Computed values

With PET-MAD-S 1.6 (machine-learned potential), we obtain for SiC [C2/m] a maximum phonon frequency at Γ (simulation cell) of 924.3 cm⁻¹. With HSE06, we obtain for Cd2HgZnTe3S [Pmm2] a maximum phonon frequency at Γ (simulation cell) of 253.9 cm⁻¹. Calculations on YSc2In3Se6 [C2/m] with SOGGA yield a maximum phonon frequency at Γ (simulation cell) of 256.3 cm⁻¹ and a ScInSe2–YInSe2 mixing energy (R-3m endmembers as reference) of 4.484 meV atom⁻¹. With r2SCAN, we obtain for ScAl2F9 [P-3m1] a maximum phonon frequency at Γ (simulation cell) of 738.5 cm⁻¹ and an AlF3–ScF3 mixing energy (Pm-3m endmembers as reference) of 5.157 meV atom⁻¹. Calculations on Li2Pb2Se3 [C2/m] with HSE06 yield a maximum phonon frequency at Γ (simulation cell) of 359.1 cm⁻¹. Calculations on tetragonal WO3 [P4/ncc] (+1% equibiaxial strain in (001)) with MACE-MPA-0 (machine-learned potential) (remark: doubtful) yield a maximum phonon frequency at Γ (simulation cell) of 1027 cm⁻¹, a strain energy per atom of 1.968 meV atom⁻¹ and an average of the two in-plane principal stresses (tension taken as positive) of 3.051 GPa. Calculations on Ga4PN3 [P6_3mc] with r2SCAN yield a maximum phonon frequency at Γ (simulation cell) of 629.8 cm⁻¹ and a GaN–GaP mixing energy (P63mc endmembers as reference) of 165.0 meV atom⁻¹. With HSE06+D3, we obtain for Hf3Te2SeH3I3 [Cm] a maximum phonon frequency at Γ (simulation cell) of 1071 cm⁻¹ and a HfTeHI–HfSeHI mixing energy (R3m endmembers as reference) of 1.047 meV atom⁻¹. Calculations on Ba2V2O7 [C2/m] with PET-MAD-S 1.6 (machine-learned potential) yield a maximum phonon frequency at Γ (simulation cell) of 891.8 cm⁻¹. Calculations on CsRbNaP [P6_3mc] with r2SCAN yield a maximum phonon frequency at Γ (simulation cell) of 174.3 cm⁻¹ and a Rb2NaP–Cs2NaP mixing energy (P63/mmc endmembers as reference) of 7.282 meV atom⁻¹. Calculations on Y2O3 [C2/m] (using the Nd2O3 cell parameters) with PET-OMat-S+D3(BJ) (machine-learned potential) yield a maximum phonon frequency at Γ (simulation cell) of 513.4 cm⁻¹. Calculations on antiperovskite Ti3InC [Pm-3m] with r2SCAN yield a maximum phonon frequency at Γ (simulation cell) of 640.8 cm⁻¹, a ν_VRH of 0.242, a speed of sound (longitudinal, polycrystalline) of 6.953 km s⁻¹, a polycrystalline transverse sound velocity of 4.054 km s⁻¹ and a θ_D^el of 540.4 K. With MACE-MPA-0 (machine-learned potential), we obtain for NiAl2 [Fm-3m] a maximum phonon frequency at Γ (simulation cell) of 313.5 cm⁻¹. With SevenNet-l3i5 (machine-learned potential), we obtain for MoN [I4/mmm] (on the lattice of CrN) a maximum phonon frequency at Γ (simulation cell) of 686.4 cm⁻¹. Calculations on LaZnIn2 [C2/m] with PET-MAD-S 1.6 (machine-learned potential) yield a maximum phonon frequency at Γ (simulation cell) of 148.1 cm⁻¹. With r2SCAN, we obtain for ZnGaSnBi2Sb [Imm2] a maximum phonon frequency at Γ (simulation cell) of 196.5 cm⁻¹ and a ZnGaSnSb3–ZnGaSnBi3 mixing energy (Imm2 endmembers as reference) of -3.251 meV atom⁻¹. Calculations on Rb2Na4Ag2SO3 [Pm] with r2SCAN yield a maximum phonon frequency at Γ (simulation cell) of 580.5 cm⁻¹. With r2SCAN, we obtain for Ta3NbCo4Ge4 [P-43m] a maximum phonon frequency at Γ (simulation cell) of 320.1 cm⁻¹ and a NbCoGe–TaCoGe mixing energy (F-43m endmembers as reference) of -0.251 meV atom⁻¹. With LDA, we obtain for Ga2AsP [Cmmm] a maximum phonon frequency at Γ (simulation cell) of 396.3 cm⁻¹ and a GaAs–GaP mixing energy (P42/mnm endmembers as reference) of 3.247 meV atom⁻¹. With PBEsol, we obtain for rock-salt MgTe a maximum phonon frequency at Γ (simulation cell) of 158.0 cm⁻¹. With PBEsol, we obtain for Rh2SnPb3 [Pn-3m] a maximum phonon frequency at Γ (simulation cell) of 150.6 cm⁻¹. With r2SCAN, we obtain for BeZn2SeS2 [P3m1] a maximum phonon frequency at Γ (simulation cell) of 538.1 cm⁻¹. Calculations on CsK2Au3Bi2 [R-3m] with PET-OMAD-S (machine-learned potential) yield a maximum phonon frequency at Γ (simulation cell) of 163.2 cm⁻¹. With r2SCAN, we obtain for Ba2Mg2TeSe3 [Pm] a maximum phonon frequency at Γ (simulation cell) of 250.6 cm⁻¹ and a BaMgTe2–BaMgSe2 mixing energy (R3m endmembers as reference) of 9.704 meV atom⁻¹.